| crystal | symmetry | case | method | result |
|---|---|---|---|---|
| IrPb2 | C2/m | - | revTPSS | density of states within about 0.2 eV of the Fermi level 0.528 states/eV per atom |
| AuSrO2 | Cmmm, no. 65 | - | HLE17 | density of states within about 0.2 eV of the Fermi level 0.123 states/eV per atom |
| In4V5 | I4/mmm, no. 139 | - | optB88-vdW | density of states within about 0.2 eV of the Fermi level 0.644 states/eV per atom |
| W3Ta2 | R-3m, no. 166 | uniaxial strain ε = -4.5% along [0001] | r²SCAN-L | density of states within about 0.2 eV of the Fermi level 0.541 states/eV per atom; energy relative to the unstrained cell 34.70 meV/atom; uniaxial stress, positive in tension -16.31 GPa |